DFT results

| Crystal | Space group | Case | Method | Remark | Result |
|---|---|---|---|---|---|
| VPd₂Zn | P4/mmm, #123 | - | PET-OMat-S (machine-learned potential) | without LO-TO splitting | top zone-centre optical mode 257 1/cm |
| Sb₃GaN₂As₂ | Amm2, #38 | on the lattice of In3GaN2As2 | HSE06 | - | mean density of states in a window of roughly ±0.2 eV centred on E_F 0.301 states/eV per atom |
| Sb₃Se₂ | R3̄m, #166 | on the lattice of Sb3Te2 | HSE06 | - | mean density of states in a window of roughly ±0.2 eV centred on E_F 0.702 states/eV per atom |
| SnHg₂ZnTe₄ | P3m1, #156 | - | LDA | - | mean atomic volume 34 Å³/atom |
| Ba2AgAuO4 | C2/m | +1.12% shear strain between [100] and [001] | PET-OMAD-S (machine-learned potential) | without LO-TO splitting | top zone-centre optical mode 550 1/cm |
| ScPtZn | I4mm, #107 | - | PET-OMat-S (machine-learned potential) | - | mean atomic volume 17 Å³/atom |
| TiRuNiAl | F4̄3m, #216 | - | PBEsol | without LO-TO splitting | top zone-centre optical mode 328 1/cm |
| PtPdCu₂ | Fm3̄m, #225 | - | PBEsol+SOC | - | calculated energy band gap 0.0 eV |
| CuSiO3 | Pmma | -0.5% biaxial strain in the (001) plane | HSE06+D3(BJ) | not the ground state | largest single-site spin moment (m_max) 0.777 μ_B; energy relative to the unstrained structure 0.344 meV/atom; mean in-plane stress (negative in compression) -0.979 GPa |
| Cu2ZnZrSe4 | I-42m | - | PBEsol | doubtful | average ε_∞ 10.54; zero-frequency electronic refractive index (directional average) 3.246 |
| Ca₆Sn₂NF | Fm3̄m, #225 | - | r2SCAN | - | mean atomic volume 23 Å³/atom |
| KAgZn₃S₄ | Cm, #8 | - | r2SCAN | - | highest Γ-point phonon frequency of the simulation cell 354.3 1/cm |
| Ca₂Ga₂Al₂Se₇S | Pm, #6 | - | HSE06 | - | ΔE_f -1.2 eV per atom |
| titanium digermanide (TiGe₂) | P6₂22, #180 | - | PBEsol | without LO-TO splitting | top zone-centre optical mode 280 1/cm |
| Mn₂CoZn | P4mm, #99 | +1.5% biaxial strain in the (100) plane | LDA | - | mean density of states in a window of roughly ±0.2 eV centred on E_F 1.341 states/eV per atom; avg. Fermi velocity v_F 1.580 10⁵ m/s; spin polarisation in the vicinity of the Fermi level -28.76 %; largest single-site spin moment (m_max) 3.655 μ_B |
| zinc-blende cadmium(II) selenide | F4̄3m, #216 | +3% uniaxial strain along [111], other dimensions held | SevenNet-0 (machine-learned potential) | - | energy relative to the unstrained structure 5.592 meV/atom; uniaxial normal stress (compression negative) 1.953 GPa |